First-principles data

Formula	Symmetry	Theory	Result
Rb3YU2Te6	C2/m, monoclinic	r2SCAN+rVV10	J_s 0.15 T
MnPd5Sn	P4/mmm, tetragonal	r2SCAN meta-GGA	J_s 0.44 T; Fermi-level spin polarization 3 %
LaY3	P-6m2, hexagonal	r2SCAN meta-GGA	J_s 0.034 T; Fermi-level spin polarization -4 %
TaMn2Co3	Cmmm, orthorhombic	r2SCAN meta-GGA	J_s 1.53 T; Fermi-level spin polarization 77 %
ZrFe4B	P6/mmm, hexagonal	r2SCAN meta-GGA	J_s 1.26 T; Fermi-level spin polarization -14 %
Ca2LaMoO6	P21/c, monoclinic	r2SCAN+U	J_s 0.084 T
Ba7Ta3O15	P1, triclinic	r2SCAN meta-GGA	J_s 0.028 T
AgGeSeS2	C2/m, monoclinic	r2SCAN+rVV10	J_s 0.044 T; Fermi-level spin polarization -43 %
CeHSe	P63/mmc, hexagonal	r2SCAN meta-GGA	J_s 0.20 T
Tl3Mn2HfTe6	C2/m, monoclinic	r2SCAN+rVV10	J_s 0.30 T; Fermi-level spin polarization 82 %
Fe3Co5	Imm2	r2SCAN meta-GGA	J_s 2.33 T; Fermi-level spin polarization -58 %
C13H10CuN2O6	P-1	r2SCAN+rVV10	J_s 0.040 T